When Ba4Se3Te in I4/mmm (+1% uniaxial strain along [110]) is calculated with r2SCAN+D3(BJ), the lowest zone-center optical phonon frequency (negative if imaginary) is 48.02 cm-1, the mean high-frequency relative permittivity is 4.943 and the mean long-wavelength refractive index is 2.223. We ran DFT-PBEsol on La2Ag3In in Cm (remark: without LO-TO splitting) and found that its highest optical phonon frequency at Γ is 161 cm-1. We ran MACE-MPA-0 (machine-learned potential) on LuScSi2O7 in C2 and found that its lowest zone-center optical phonon frequency (negative if imaginary) is 117.5 cm-1. We ran DFT-PBEsol on RuAgO3 in Pmmm (remark: without LO-TO splitting) and found that its highest optical phonon frequency at Γ is 813 cm-1.